## H at the (112̄3)[11̄00] symmetric tilt boundary in hexagonal close-packed Ru, interstitial, 1.21 solute atoms/nm²
DFT-r2SCAN results
smallest distance between an hydrogen atom and any ruthenium atom: 1.83 Å
q_Bader(H solute): -0.18 e
extra boundary-normal displacement of the grains compared with the clean boundary (positive = expansion): 0.01 Å